Li3H3I2ClBr3 in Cm (-0.5% equibiaxial strain in (001)) was studied in AM05, where its E_strained − E_unstrained equals 0.104 meV per atom and its ⟨σ∥⟩ (tension positive) equals -0.114 GPa. Within PBEsol, Ba2Sr3Pd in Immm (-2.4% biaxial strain in the (001) plane) (remark: without LO-TO splitting) is found to have a maximum zone-center phonon frequency (no LO-TO splitting) of 158 cm^-1. Within r²SCAN+SOC, Y2IrSi in Amm2 (-2% [001] uniaxial strain) is found to have a density of states N(E) averaged over approximately EF ± 0.2 eV of 0.646 states/eV per atom, a Fermi velocity averaged over the Fermi surface of 3.223 10⁵ m/s, an E_strained − E_unstrained of 1.722 meV per atom and a uniaxial stress (+ tensile, − compressive) of -1.331 GPa. V5TaIr2 in P-4m2 was studied in TM (remark: doubtful: the cell isn't fully relaxed), where its density of states N(E) averaged over approximately EF ± 0.2 eV equals 0.614 states/eV per atom. Ca3Cu2Zn2P4 in P-3m1 was studied in PBEsol, where its heat of formation equals -0.82 eV atom⁻¹. Within PET-OMAD-S (machine-learned potential), half-Heusler LuPtBi (remark: without LO-TO splitting) is found to have a maximum zone-center phonon frequency (no LO-TO splitting) of 122 cm^-1. Within PBEsol, Y2RhGe in Amm2 is found to have a density of states N(E) averaged over approximately EF ± 0.2 eV of 0.699 states/eV per atom, a Fermi velocity averaged over the Fermi surface of 3.141 10⁵ m/s, a G_Hill of 32.94 GPa, an E_VRH of 88.36 GPa, a polycrystalline Poisson's ratio ν (Hill average) of 0.341 and a polycrystalline longitudinal sound velocity of 4.477 km s⁻¹. NaSr2LiCl6 in R3 was studied in PBEsol, where its mean atomic volume equals 26.1 Å³/atom. Within HISS, CuAl in Pm-3m (+0.8% equibiaxial strain in (001)) (remark: doubtful) is found to have an E_strained − E_unstrained of 0.387 meV per atom. Ba2Te2SeS in P1 was studied in HSE06 (remark: doubtful: the k-mesh, or the interpolation on it, may be too coarse), where its calculated band gap Eg equals 1.10 eV. Within PBEsol, TiNiCuAl in F-43m (at 8 GPa) is found to have a mean atomic volume of 12.2 Å³/atom. Within rVV10, ZnYSn2 in P4/mmm is found to have a density of states N(E) averaged over approximately EF ± 0.2 eV of 0.509 states/eV per atom and a Fermi velocity averaged over the Fermi surface of 6.571 10⁵ m/s. CsKNb2O6 in R3m was studied in AM05, where its calculated band gap Eg equals 2.79 eV. In3Al2P3N2 in R3m was studied in PET-OMat-S+D3(BJ) (machine-learned potential), where its G_Hill equals 27.96 GPa, its E_VRH equals 75.61 GPa, its stiffness matrix element C11 equals 112.5 GPa, its stiffness matrix element C12 equals 65.99 GPa, its stiffness matrix element C13 equals 58.84 GPa and its stiffness matrix element C33 equals 188.4 GPa. ScZnGaAl in Pmmm was studied in PBEsol, where its density of states N(E) averaged over approximately EF ± 0.2 eV equals 0.302 states/eV per atom, its Fermi velocity averaged over the Fermi surface equals 7.552 10⁵ m/s, its G_Hill equals 68.95 GPa, its E_VRH equals 165.2 GPa, its polycrystalline Poisson's ratio ν (Hill average) equals 0.198 and its polycrystalline longitudinal sound velocity equals 5.885 km s⁻¹. SrCa3Ag6Al2 in R3m was studied in r2SCAN, where its lowest q = 0 optical phonon frequency ν_opt (minus sign if imaginary) equals 58.06 cm^-1. SrMgO2 in P4/nmm was studied in LDA, where its mean atomic volume equals 13.2 Å³/atom. Within MACE-MPA-0 (machine-learned potential), Ti2PdAg in Fm-3m (at the lattice parameters of Sc2PdAg) (remark: without LO-TO splitting) is found to have a maximum zone-center phonon frequency (no LO-TO splitting) of 152 cm^-1. Mg2CdHgZnTe5 in Cm was studied in LDA, where its conduction-band effective mass equals 0.09 m_e. Mg2CdHgSe4 in I-42m was studied in r2SCAN, where its lattice parameter a equals 6.072 Å, its length of lattice vector c equals 12.01 Å, its density ρ equals 5.081 g/cm3, its average distance from each atom to its closest neighbor equals 2.598 Å and its average bond length from Mg to its 4 closest atoms equals 2.576 Å. CsKRb2Mg4As4 in I4mm was studied in r2SCAN, where its static εr equals 10.7. Within PET-OMat-S (machine-learned potential), TiCrN in P4/nmm is found to have a stiffness matrix element C44 of 124.4 GPa, a polycrystalline Poisson's ratio ν (Hill average) of 0.243, a polycrystalline longitudinal sound velocity of 8.484 km s⁻¹, a transverse wave speed cT in a polycrystalline solid of 4.944 km s⁻¹ and a ΘD (elastic) of 746.1 K. Within HSE06, MgCu2SiSeTe3 in Cm (at the lattice parameters of MgCu2SiSTe3) is found to have a calculated minimum direct band gap of 1.786 eV. Within r2SCAN, Ca4SeSF4 in C2/m (remark: doubtful) is found to have a mh* (harmonic average over directions) of 1.038 m_e. HgB2C8N8 in P-3m1 (+3% equibiaxial strain in (0001)) was studied in PET-MAD-S 1.6+D3(BJ) (machine-learned potential), where its lowest q = 0 optical phonon frequency ν_opt (minus sign if imaginary) equals 60.33 cm^-1. KTlTeSe4 in Cm was studied in PBEsol (remark: doubtful), where its average ε∞ equals 15.11 and its direction-averaged n(0) equals 3.888. Within HSE06, Hf4RhAu in P4/mmm is found to have a heat of formation of -0.58 eV atom⁻¹. Within r²SCAN50, Au3NbTe4 in P-43m is found to have a calculated band gap Eg of 3.51 eV. Within PET-MAD-S 1.6 (machine-learned potential), NaIn2Cl3 in Immm is found to have a mean atomic volume of 28.9 Å³/atom. ordered SrS0.5Se0.5 in P4/mmm (-0.75% equibiaxial strain in (110)) was studied in PBEsol, where its E_strained − E_unstrained equals 1.353 meV per atom and its ⟨σ∥⟩ (tension positive) equals -0.992 GPa. CuNiGe3O8 in Cm (-2.25% equibiaxial strain in (100), other strain components zero) was studied in GW (G0W0@r²SCAN), where its calculated band gap Eg equals 3.73 eV. Within r2SCAN, Ni3Au3Pd2 in C222 is found to have a calculated band gap Eg of 0.00 eV.